Calculated properties

We ran DFT (PBE) on the (100) surface of HfSnO4 (space group Cmmm) (13.6 Å film) and found that its calculated minimum direct band gap is 1.505 eV.

When MgTiN2 (space group Pnma) is calculated with DFT (PBE), the cell parameter a is 6.116 Å, the b lattice parameter is 4.282 Å, the lattice parameter c is 7.121 Å, the D_calc is 3.569 g/cm^3, the average nearest-neighbor distance is 1.982 Å and the min. internuclear distance is 1.928 Å.